Compound	Symmetry	Case	experiment	Theory	Remark	Result
rhombohedral ordered In<sub>0.5</sub>Ga<sub>1.5</sub>O<sub>3</sub>	No. 146	+1% biaxial strain parallel to (0001)	In0.5Ga1.5O3 (alloy): band gap 4.55 eV (PLD film)	GLLB-SC	-	calculated band gap 4.34 eV
monoclinic Ag<sub>5</sub>FeSi<sub>2</sub>O<sub>8</sub>	No. 5	-	-	r²SCAN	-	largest spin moment on one atom 4.040 μB
ordered Hf<sub>0.5</sub>Ti<sub>0.5</sub>S<sub>3</sub>	-	atomically thin sheet	-	MACE-MPA-0 (machine-learned potential)	-	formation energy -1.08 eV per atom
rhombohedral KLiTaNbO<sub>6</sub>	No. 146	-	-	GGA-PBE	doubtful	hole mass (harmonic mean over directions) 2.053 m_e
Cs2Ge2Cl3Br3	Cm	at 1 GPa	-	GGA-PBEsol	-	electron effective mass 0.11 electron masses
CsCl-type CaPd	-	-	-	GGA-PBEsol	doubtful	mean Fermi velocity 6.515 10⁵ m/s
tetragonal Ba<sub>2</sub>ZrTiO<sub>6</sub>	No. 123	-	-	GGA-PBE	-	lattice constant a 5.830 Å; lattice constant c 4.160 Å; density 5.986 g/cm³; mean distance to the nearest neighbour 2.206 Å
ZrO2	Pca21	+2% biaxial strain in the (001) plane	-	r²SCAN	-	longest distance from O to its first shell of neighbours 2.352 Å; strain normal to the (001) plane -1.077 %
tetragonal HfTaC<sub>2</sub>	No. 123	-	-	PET-OMAD-S (machine-learned potential)	-	elastic constant C44 128.0 GPa
monoclinic PdNiGeSi	No. 6	-	-	GGA-PBEsol	-	shortest distance from Ge to its first shell of neighbours 2.383 Å; longest distance from Ge to its first shell of neighbours 2.799 Å
Cu2NF	P-4m2	-2.4% biaxial strain in the (001) plane	-	GGA-PBE	-	strain normal to the (001) plane 1.771 %
orthorhombic KLaHf<sub>2</sub>O<sub>6</sub>	No. 38	keeping the KLaTi<sub>2</sub>O<sub>6</sub> lattice	-	GGA-PBE	-	mean distance to the nearest neighbour 2.108 Å; mean distance from the Hf site to its 6 nearest neighbours 1.988 Å
orthorhombic TiMo	No. 65	-	-	revTPSS	-	density of states at the Fermi level 1.195 states/eV per atom; mean Fermi velocity 4.392 10⁵ m/s
cubic KNbH<sub>3</sub>	No. 221	-	-	HSE	-	calculated band gap 0.00 eV
K2ZnO2	Immm	-	-	r²SCAN	-	calculated band gap 0.86 eV
monoclinic AlBN<sub>2</sub>	No. 12	-	-	DFT-LDA	-	volume 10.4 Å³ per atom